Calculated properties

tetragonal Ti₃RhIr₂ (space group P4/mmm) by r2SCAN -> DOS at the Fermi level 0.89 per eV per atom
tetragonal Sc₂Fe₃Si₅ (space group P4/mnc) by r2SCAN -> total magnetic moment per atom 0.00 μ_B/atom